Simulation summary

Within DD-r2SCANH, a Cu_Mg center in ordered Mg0.4Cd0.6S0.8Te0.2 [I-4m2] (x_Cu = 10%) (remark: doubtful: the k-mesh, or the interpolation on it, may be too coarse) is found to have a theoretical max. energy gap near EF of 1.433 eV.

Hg7Se2Te5 [Cm] was studied in B3LYP+SOC, where its theoretical max. energy gap near EF equals 0.473 eV and its theoretical E_LUMO − E_HOMO equals 0.473 eV.

Within RS-DDH, Cs2H5N [Cm] is found to have a theoretical max. energy gap near EF of 5.248 eV and a theoretical E_LUMO − E_HOMO of 5.248 eV.

A Tl_Cd center in Al2CdO6Sn [R3] (site fraction 1/7) was studied in r2SCAN+D3(BJ)-ATM (remark: doubtful: the moment doesn't fit the electron count, so bands are partly filled on this k-mesh), where its theoretical max. energy gap near EF equals 2.300 eV and its theoretical E_LUMO − E_HOMO equals 0.000 eV.